First-principles data

At the rev-vdW-DF2 level, C2H5 adsorbed on Ru(0001) precovered with 1.9 chd per nm² (1.59 nm² cell, chd: 1,3-cyclohexadiene) shows a net Bader charge of the adsorbate of -0.30 e, a work function change upon adsorption, ΔΦ of -0.04 eV and an upper end of the adsorbate's harmonic vibrational spectrum of 2988 cm^-1.

According to rev-vdW-DF2//r2SCAN+rVV10, the reaction CCl4(g) → CCl3* + Cl* (dissociative adsorption; CCl3 goes to the As atom and Cl to the Ga atom) at two bonded surface atoms (bare Ga and bare As) on clean GaAs(110) (1.35 nm² cell) (remark: not checked against measurements) has a pre-reaction adsorption energy, negative when bound of -0.38 eV and a reaction energy from separated reactants to product of -1.88 eV.

According to optB86b-vdW on r2SCAN geometries, Al_i diffusion in titanium monosilicide (Pnma, orthorhombic) (axes b < c < a) (remark: not checked against measurements) has a diffusion barrier along [100] of 2.11 eV, a migration energy for three-dimensional diffusion of 2.14 eV, a solution energy at the highest saddle point, relative to bulk Al of 6.22 eV, a relative energy of the true interstitial configuration, referenced to the most stable configuration with the atom on a host site of 0.46 eV and a migration barrier for purely interstitial diffusion, without occupying a host lattice site of 1.68 eV.

According to rev-vdW-DF2, the surface dissociation step HfI3* + * → HfI2* + I* on Hf/N-terminated HfN(100) (remark: this method missed its lab check) has an E_TS − E_IS, with the adsorbed reactant as initial state of 0.19 eV.

According to TASK, Ta_Hf point defect close to the interface of amorphous HfO2 on amorphous SiO2 (0.1 Å into the amorphous HfO2 from interface 2, at a site bonded to 7 O) (remark: one site in one model; includes a wider rearrangement of the stack; not converged with the cell's size; the same calculation in HSE06 missed its lab check) has a trap energy E_T − E_V for the -1/-3 transition, with respect to the a-HfO2 valence band of 4.04 eV.

According to PBE0-D3(BJ)/SMD//B3LYP-D4, the aqueous cleavage of the Ga-O bond of Ga(OH)2(H2O)-OIn(OH)2(H2O) (a cluster model of an oxide of In, Ga, Zn or Sn, such as IGZO or ITO) by HF with H3O⁺ (3 further explicit waters, etchant at 1 mol/L, its parts already together, a path on which the metal first binds the new group) (remark: this method missed its lab check; the change with temperature is unreliable; the metal has fewer neighbors than in many solids, so may react far more easily than its film; the metal may hold too few waters; ωB97M-V's barriers on metals are below measured ones; forms with a further bridge, which can be much lower, were left out) has a per-bond log10 TST rate (rate in s⁻¹) for 1 M preassociated etchant at T = 80 °C of 7.7.

According to BEEF-vdW on rev-vdW-DF2 geometries, an ordered monolayer of the phosphonic acid C11H26NO3P (R-PO(OH)2 → RPO3H* + ½ H2, R = 11-aminoundecyl) on bare NiAl(110) (4.33 molecules per nm², 1 per cell) (remark: not checked against measurements) has an energy of reaction per attached molecule starting from the unfunctionalised substrate and the gas (negative if downhill) of -2.89 eV and a Φ_bare of 4.93 eV.

According to optB88-vdW//rev-vdW-DF2, the reaction Ta(CH3)3(NH)Cl2* → Ta(CH3)3Cl2* + NH* on N-terminated ε-TaN(10-11) (remark: the same calculation in rev-vdW-DF2 missed its lab check; no saddle, and the path may rise further) has an energy barrier of the proposed pathway from the adsorbed reactant of 1.89 eV.

At the DFT-r2SCAN level, a Ga atom (bonded to 5 O; 3.73 Å from the defect) at an O vacancy holding one H (charge -1; as H on metal; the missing O was bonded to 3 Ga; nearest metals Ga at 1.8 Å, Ga at 1.8 Å, Ga at 2.0 Å, Ga at 3.3 Å and Ga at 3.6 Å) in amorphous indium gallium oxide with an atomic In:Ga ratio of 1:5 (remark: not checked against measurements; a learned potential made the glass; metals trap two of the electrons, and in HSE06 such forms are almost never as stable as charge +1; without the cell's charged background, about 0.2 eV higher per unit of positive charge; with the core hole its sign may differ) shows an initial-state Ga 1s core-level binding energy shift relative to the Ga average in the defect-free film of -0.12 eV and an initial-state Ga 1s core-level shift (CLS) from the same atom's binding energy in the pristine structure of -0.02 eV.

According to DFT-r2SCAN, an O atom (bonded to 2 In and 2 Zn; 2.94 Å from the defect) at interstitial H (charge -1; as a hydroxyl; nearest metals Zn at 2.5 Å, Zn at 2.5 Å, In at 2.7 Å, In at 2.9 Å and Zn at 3.0 Å) in amorphous indium zinc oxide with an atomic In:Zn ratio of 1:2 (remark: such values missed their lab check; a learned potential made the glass; it may ionize in a larger cell; metals trap two of the electrons, and in HSE06 such forms are almost never as stable as charge +1; includes a lasting rearrangement of the glass) has a ¹⁷O NMR quadrupolar coupling parameter C_Q of -3.35 MHz and a η_Q of 0.56.

According to r2SCAN+rVV10, the band of the O-H stretch of weakly hydrogen-bonded OH bonded to Si (the lower in wavenumber of 2 such; one mode per cell) at the reacting site before the step O-HfCl3* + glycol → O-HfCl2(OCH2CH2OH)* + HCl (earlier: HfCl4 binds at O-H and loses Cl as HCl) on α-cristobalite SiO2(101) slab bearing 4.9 single silanols (≡Si-OH) per square nanometer of surface (1.6 nm² cell) (remark: not checked against measurements) has an I_IR per cell (E ⊥ surface) of 14 km/mol.

According to RPBE//rev-vdW-DF2, the reaction C6H6* → cyclo[CCHCHCHCHCH]* + H* on Ru/Si-terminated CsCl-type RuSi(110) precovered with 14.4 Si per nm² (0.97 nm² cell) (remark: the reactant is unbound in this method, so this means little) has an E_TS − E_IS, with the adsorbed reactant as initial state of 1.32 eV.

At the DFT-r2SCAN level, an In atom (neighbours O at 2.11, 2.16, 2.19 and 2.24 Å; H at 1.78 Å; nearest metal In at 3.17 Å; 1.78 Å from the defect) at an O vacancy holding two H (charge +2; as one H on metal and a hydroxyl; the missing O was bonded to 3 In; nearest metals In at 2.0 Å, In at 2.3 Å, In at 2.7 Å, Zn at 2.8 Å and In at 3.5 Å) in amorphous indium zinc oxide with an atomic In:Zn ratio of 5:1 (remark: not checked against measurements; a learned potential made the glass; without the cell's charged background, about 0.2 eV higher per unit of positive charge; with the core hole its sign may differ) shows an initial-state In 1s core-level binding energy shift relative to the In average in the defect-free film of 0.53 eV and an initial-state In 1s core-level shift (CLS) from the same atom's binding energy in the pristine structure of 0.47 eV.

According to DFT-r2SCAN, an O atom (bonded to 3 In; 2.14 Å from the defect) at interstitial H (charge +1; as a hydroxyl; nearest metals In at 2.5 Å, In at 2.7 Å, In at 2.9 Å, In at 3.0 Å and In at 3.1 Å) in amorphous indium gallium oxide with an atomic In:Ga ratio of 3:1 (remark: such values missed their lab check; a learned potential made the glass) has a ¹⁷O NMR quadrupolar coupling parameter C_Q of 4.08 MHz and a η_Q of 0.57.

According to HSE06 on r2SCAN geometries, an O atom (bonded to 3 In and 1 Ga; 3.33 Å from the defect) at an O vacancy (charge 0; the missing O was bonded to 3 In and 1 Zn; nearest metals In at 1.7 Å, Zn at 1.8 Å, In at 2.1 Å, In at 2.6 Å and Zn at 3.5 Å) in amorphous multicomponent oxide with In, Ga and Zn cations in a mole ratio of 2:1:2 (remark: such values missed their lab check; a learned potential made the glass) has a ¹⁷O NMR quadrupolar coupling parameter C_Q of -4.66 MHz.

According to DFT-HSE06, a hafnium substitutional on aluminum (Hf_Al) in wurtzite aluminum nitride (charge -1, spin 1, about Cs symmetry, nucleus: Al with 4 N at 1.87 to 1.91 Å, 3.35 Å from the atom with the most spin) (remark: the ground state is unsure; the isotropic part lacks core polarization) has a smallest-magnitude principal value of the ²⁷Al hyperfine tensor of 16.9 MHz, an intermediate-magnitude principal component of A(²⁷Al) of 17.1 MHz and a largest-magnitude principal component of A(²⁷Al) of 19.7 MHz.

According to r2SCAN+rVV10, a surface Si atom (bonded to 3 Si, and to Cu of the adsorbate; 0.1 Å below the adsorbate-free surface's top heavy atom) beside the adsorbed product of the step Si-H* + Cu(dmap)2 → Si-Cu(dmap)* + Hdmap (dmap = 1-dimethylamino-2-propoxo) on Si(100)-(2×1), with one H on each dimer atom (coverage 0.85 per nm²) (remark: the product may have lower forms) has a lower end of the Si–Si bond-length range of 2.32 Å, a longest Si–Si bond length of 2.43 Å and a bond length between surface Si and adsorbate Cu of 2.20 Å.

According to DD-r2SCAN, a chromium substitutional on hafnium (Cr_Hf) in ordered Hf0.5Zr0.5O2 (Pc, monoclinic) (net spin 2 μB at charge 0 and 3 μB at charge -1) (remark: such barriers missed their lab check, and real ones can be far lower) has an E_b,n (classical, CC diagram, q = 0 before capture) of 1.73 eV and a Marcus electron-capture barrier, q = 0 of 2.05 eV.

At the DFT-r2SCAN level, an O atom (bonded to 1 Ga and 2 Zn; 3.94 Å from the defect) at interstitial H (charge -1; as a hydroxyl; nearest metals Zn at 2.4 Å, Zn at 2.4 Å, Zn at 2.7 Å, Zn at 2.9 Å and Ga at 3.3 Å) in amorphous Ga-Zn oxide (Ga:Zn = 1:2) (remark: not checked against measurements; a learned potential made the glass; metals trap two of the electrons, and in HSE06 such forms are almost never as stable as charge +1; includes a lasting rearrangement of the glass; without the cell's charged background, about 0.2 eV higher per unit of positive charge; with the core hole its sign may differ) shows an initial-state O 1s core-level binding energy shift relative to the O average in the defect-free film of -0.31 eV and an initial-state O 1s core-level shift (CLS) from the same atom's binding energy in the pristine structure of 0.16 eV.

At the DFT-r2SCAN level, the arsenic vacancy near the interface between Al2O3 and In-terminated InAs(001) (2.0 Å into the InAs from interface 1, the upper cation-terminated (001) face of InAs against Al2O3, at a site bonded to 4 In, Fermi level at the VBM of InAs, against grey As) (remark: one site in one model; a nearby site is lower; a lower state of another sort isn't counted; includes a wider rearrangement of the stack; the defect moves or rebonds away from this site; not converged with the cell's size; not checked against measurements) shows a formation energy for a defect charge of +1 of 1.00 eV.

According to DFT-PBEsol, polar orthorhombic (Pca21) ZrO2 with La on 6.25% of the cation sites and Cl on 3.12% of the anion sites (stress-free, one quasi-random Zr30La2O62Cl2 cell, single domain, axis 1 the long one and 3 along the polarization as counted from fluorite) (remark: not checked against measurements) has a piezoelectric modulus e33 of -1.80 C/m², a piezoelectric modulus e31 of -1.66 C/m², a piezoelectric modulus e32 of -1.82 C/m², a piezoelectric modulus e15 of -0.25 C/m² and a piezoelectric modulus e24 of 0.69 C/m².

At the r2SCAN on r2SCAN+rVV10 geometries level, a surface O atom (bonded to 2 H; accepting an H bond from O, donating an H bond to O, donating an H bond to S; 0.7 Å above the adsorbate-free surface's top heavy atom) beside reacted EtSH (split into C2H5S (on Zn) and H2O (with OH from the slab, with no bond to the surface)) on hydroxylated wurtzite ZnO(10-10) slab with surface densities of 3.0 terminal OH, 3.0 bridging OH and 3.0 H2O per nm² (coverage 0.75 per nm²) (remark: other products may be lower) shows a ground-state q_Bader(O) of -1.31 e and a Bader charge on O in the core-hole state, including the charge of the hole of -0.81 e.

At the rev-vdW-DF2 level, an ordered monolayer of the amine C12H27N (R-NH2 → RNH2*, R = dodecyl) on clean rutile TiO2 (110) surface (5.23 molecules per nm², 2 per cell) (remark: this kind of calculation missed its lab check; sensitive to the slab's thickness; not every molecule is bonded to the surface) shows a d_SAM (top uncoated-surface atom to top adsorbate atom, excl. H) of 15.4 Å.

At the r2SCAN+rVV10//rev-vdW-DF2 level, the reaction H2* + Cl* → HCl* + H* on Al-terminated γ-TiAl(110) precovered with 11.0 Cl per nm² (1.37 nm² cell) (remark: the same calculation in rev-vdW-DF2 missed its lab check on clean surfaces' barriers; the layer has a lower arrangement that the search missed; the barrier may be too high, as the path starts above the reactants' lowest state; the surface itself rearranges; the layer rearranges into a lower form than its reference; may include a further rebuilding of the surface; the layer is metastable; the slab's lower magnetic state isn't used) shows a TS energy shift, covered minus clean surface, gas-referenced of 1.08 eV.

At the r2SCAN on r2SCAN+rVV10 geometries level, an F atom (bonded to S; one of 5 alike) of intact adsorbed SF6 on hydroxylated m-ZrO2(-111) at a bridging OH coverage of 4.5 nm⁻² (coverage 0.75 per nm²) (remark: less sure, as electrons probably drifted into a level that the hole pulls down) shows a Bader charge on F in the core-hole state, including the charge of the hole of 0.04 e and a Bader electrons gained by the adsorbate upon core-hole creation (overestimates the charge transfer) of 0.29.

At the r2SCAN+rVV10 level, rock salt ZnO with Na on 16.7% of the cation sites and In on 16.7% of the cation sites (stress-free, one quasi-random Zn32Na8In8O48 cell) shows an effective coordination number (ECN) of Zn of 5.7, a mean bond length around Zn of 2.138 Å, an effective coordination number (ECN) of In of 5.9, a mean bond length around In of 2.170 Å, an effective coordination number (ECN) of Na of 5.9 and a mean bond length around Na of 2.280 Å.

At the DFT-r2SCAN level, N_O-F complex near the a-Al2O3/a-InGaZnO4 interface (0.2 Å into the amorphous InGaZnO4 from interface 1) (remark: one site in one model; one charge is only metastable; the glass itself may hold the carrier; includes a wider rearrangement of the stack; an unsure charge correction; its depth differs with its charge; the same calculation in HSE06 missed its lab check) shows a trap energy E_T − E_V for the +6/+4 transition, with respect to the a-InGaZnO4 valence band of -0.07 eV.

According to PBEsol ΔSCF on r2SCAN+rVV10 geometries, a Si atom (bonded to N and 3 C; Si-N 1.72 Å, Si-C 1.85 to 1.93 Å) of intact adsorbed SiMe3(NHSiMe3) on pristine (001) facet of m-HfO2 (coverage 0.95 per nm²) (remark: not checked against measurements; the surface is metastable, as it has a lower form; at best metastable, as a reacted form is lower; a bond of the surface opens) has a Si 2p3/2 core-level shift with respect to Si with N and 3 C neighbors in free SiMe3(NHSiMe3) of 0.33 eV.

According to DFT-HSE06, H_i near the interface of In0.5Ga0.5As grown pseudomorphically on InP(001) (3.1 Å into the In0.5Ga0.5As from interface 1, bonded to 1 As at charge +1, bonded to 1 Ga at charge -1) (remark: one site in one model; a metastable level; its depth differs with its charge; this method missed its lab check; includes rebonding) has a ΔQ = (Σ m_i ΔR_i²)^½ between charge states 0 and -1 of 12.5 amu^½ Å.

At the DFT-HSE06 level, a germanium substitutional on lanthanum (Ge_La) in hexagonal lanthanum oxide (net spin 1 μB at charge 0 and 0 μB at charge -1, in a metastable form at charge 0) (remark: one charge is never the lowest (negative U); the host also self-traps holes; such energies were too low in their lab check) shows an E_em for hole capture at q = -1 (vertical, if radiative) of 1.14 eV and an E_opt (vertical), hole photoionization to the valence band from charge 0 of 3.71 eV.

At the DFT-r2SCAN level, pentamolybdenum trisilicide (I4/mcm, tetragonal) (W5Si3-type structure, in tension along [001], other stresses relaxed) shows a volume change at 1% tensile strain of 0.5 %, a volume change at 2.5% tensile strain of 1.4 %, a volume change at 5% tensile strain of 2.7 % and a volume change at 7.5% tensile strain of 4.0 %.

According to r2SCAN+rVV10, a shorted capacitor of tetragonal (P4mm) BaTiO3 (001) between Ru(0001) electrodes (11 cation planes thick, ending in BaO, hcp Ru strained to fit the film, single domain, planes counted from the interface that the polarization points away from) (remark: not checked against measurements; an interface reacted) has a mean QTAIM charge of the cations in cation plane 7 of 1.56 e, a mean QTAIM charge of the cations in cation plane 8 of 2.28 e, a mean QTAIM charge of the cations in cation plane 9 of 1.57 e, a mean QTAIM charge of the cations in cation plane 10 of 2.26 e and a mean QTAIM charge of the cations in cation plane 11 of 1.53 e.